Computed values

When Rh2Au2CS (P4mm, No. 99) is calculated with vdW-DF-cx, the electronic DOS in a window of about ±0.2 eV centered on the Fermi energy is 0.391 states/eV per atom.
We ran PBE on a 2D sheet of HfSeTe and found that its electronic DOS in a window of about ±0.2 eV centered on the Fermi energy is 0.234 states/eV per atom.
When Li2AgSn (F-43m) is calculated with PBEsol+D3(BJ), the electronic DOS in a window of about ±0.2 eV centered on the Fermi energy is 0.245 states/eV per atom and the mean Fermi velocity ⟨vF⟩ is 10.61 10⁵ m/s.
We ran PBE on TaNb2N3 (P-6m2, No. 187) and found that its electronic DOS in a window of about ±0.2 eV centered on the Fermi energy is 0.090 states/eV per atom.
We ran PBEsol on MoRe6Co (P-6m2, No. 187) (+2% biaxial strain in the (11-20) plane) (remark: doubtful: the average over energy may be far from the value at the Fermi level itself, and can even change the other way) and found that its electronic DOS in a window of about ±0.2 eV centered on the Fermi energy is 0.890 states/eV per atom.
When BiGaAsSb (R3m, No. 160) is calculated with PBEsol, the electronic DOS in a window of about ±0.2 eV centered on the Fermi energy is 0.538 states/eV per atom.
When AlPbTe (R-3m, No. 166) (on the lattice of GaPbTe) is calculated with LDA, the electronic DOS in a window of about ±0.2 eV centered on the Fermi energy is 0.549 states/eV per atom.
We ran RPBE on W2O3Te3 (Cmm2, No. 35) (at 4 GPa) (remark: doubtful) and found that its electronic DOS in a window of about ±0.2 eV centered on the Fermi energy is 0.088 states/eV per atom.